According to r²SCAN, BiIrWO₆ (P2₁/c) has an average volume per atom of 13 Å3/atom.
At the PBE barriers and bonds in kinetic Monte Carlo level, the Rh epilayer grown at 10 monolayers/s on a (100)-oriented Rh substrate at 700 K shows a log₁₀ of the island number density in cm⁻² of 12.68 and an uncovered seed fraction at 1 ML of 9.47 %.
At the r2SCAN+rVV10 level, Tl₂CdCl₄ (P2₁) shows an average volume per atom of 30 Å3/atom.
At the an optimally tuned hybrid with spin-orbit coupling level, SrCa4O5 (R-3m) shows a theoretical band gap of 6.1 eV.
At the PBE level, Rb₄LiSiO₄ (I4̄) shows an average volume per atom of 38 Å3/atom.
According to r2SCAN+rVV10, AcOBr (P4/nmm) has a density of 7.77 g/cm3, an energy relative to competing phases of -215 meV/atom and a cohesive energy E_c of 6.07 eV/atom. In the lab, it shows a density of 7.9 g/cm³ (tetragonal, 298 K).
According to HSE06, with the vacuum from r2SCAN+rVV10, a (0001)-oriented ZnInIO₆ surface (P312) has an ionisation potential at the HSE06 level of 9.45 eV and an E_vac − E_C (HSE06) of 7.05 eV.
At the r2SCAN level, CuAlO₂:Mg ([Mg] = 10^19.85 cm⁻³, growth temperature 1080 °C, anion share 0.85, Cu share 0) shows a log10 of the p-type carrier density in 1/cm³ of 19.12, an acceptor ionization energy of 0.541 eV, a log₁₀ of the charge carried by compensating defects in e per cm³ of 14.11 and a dopant supersaturation of -0.666 eV.
At the r²SCAN level, EuIrP (P2₁3) (remark: the magnetic order is undecided) shows a magnetic moment of 2.3 Bohr magnetons per atom.
According to PBE-D3, GeMe2(OMe)2, 450 °C has a reaction energy on the oxide surface of -0.20 eV, a common logarithm of the selectivity for the oxide surface of 0.99, a log10 of the saturation exposure for the hole, in Pa·s of 4.91 and a log10 fractional coverage, slower-reacting surface of -0.57.
At the r²SCAN level, a neutral O vacancy in CrVO5 (Cm) (O-rich) shows a defect formation enthalpy ΔH_f of 1.7 eV.
According to PBE, a (101̄1)-oriented BaAlGe surface (P6̄m2) has a specific surface energy of 0.5 J/m².